First-principles data

r2SCAN run on CaCN2 in R-3m finished: shear modulus = 19 GPa, Young's modulus = 53 GPa
r2SCAN run on intermetallic Ti5NbFe4 in P4/mmm, No. 123 finished: shear modulus = 92 GPa, Young's modulus = 238 GPa
r2SCAN run on Na2MgGeO4 in Pc, No. 7 finished: shear modulus = 33 GPa, Young's modulus = 86 GPa
r2SCAN run on ZrNiIr in P63/mmc finished: shear modulus = 71 GPa, Young's modulus = 192 GPa
r2SCAN run on CuPN2 in I-42d finished: shear modulus = 108 GPa, Young's modulus = 279 GPa
r2SCAN run on MnP-type iron monophosphide finished: shear modulus = 146 GPa, Young's modulus = 340 GPa
r2SCAN run on intermetallic Tm4Mn4Sn7 in I4/mmm, No. 139 finished: shear modulus = 48 GPa, Young's modulus = 117 GPa
r2SCAN run on Sm2O2Se in P-3m1, No. 164 finished: shear modulus = 62 GPa, Young's modulus = 157 GPa
r2SCAN run on thorium silicide (Th3Si4) in Immm, No. 71 finished: shear modulus = 52 GPa, Young's modulus = 133 GPa
LDA run on chalcopyrite magnesium germanium phosphide finished: shear modulus = 32 GPa, Young's modulus = 83 GPa
r²SCAN+rVV10 run on α-Al4SiC4 finished: shear modulus = 136 GPa, Young's modulus = 326 GPa
r2SCAN run on manganese boride (Mn3B2) in P4/mbm, No. 127 finished: shear modulus = 173 GPa, Young's modulus = 421 GPa
r2SCAN run on MgBeSe2 in Pna21 finished: shear modulus = 29 GPa, Young's modulus = 76 GPa
r²SCAN+U run on aluminum molybdenum fluoride (Al2MoF9) in P-3m1, No. 164 finished: shear modulus = 56 GPa, Young's modulus = 146 GPa
r²SCAN+rVV10 run on SiSe (silicon monoselenide) in Fm-3m, No. 225 finished: shear modulus = 57 GPa, Young's modulus = 133 GPa
r2SCAN run on scandium tin oxide (Sc2SnO2) in I4/mmm, No. 139 finished: shear modulus = 31.8 GPa, Young's modulus = 84 GPa